Computed values

The N_O–F_O complex in sapphire (aluminium oxide) (charge 0) was studied in r2SCAN meta-GGA, where its Bader charge of Al (one atom 3.1 Å from the defect's centre) equals 2.49 e, its Bader charge of O (one atom 3.2 Å from the defect's centre) equals -1.68 e, its Bader charge of O (one atom 3.4 Å from the defect's centre) equals -1.67 e, its Bader charge of O (one atom 3.5 Å from the defect's centre) equals -1.67 e, its Bader charge of O (one atom 4.0 Å from the defect's centre) equals -1.67 e and its Bader charge of O (one atom 4.7 Å from the defect's centre) equals -1.68 e.